r2SCAN meta-GGA run on rutile MgF2, calcium substitutional on magnesium (CaMg) (remark: this charge state isn't settled) finished: distance from the Ca atom to its nearest neighbour, F (charge +1) = 2.11 Å, displacement of the Ca atom from the lattice site (charge +1) = 0.32 Å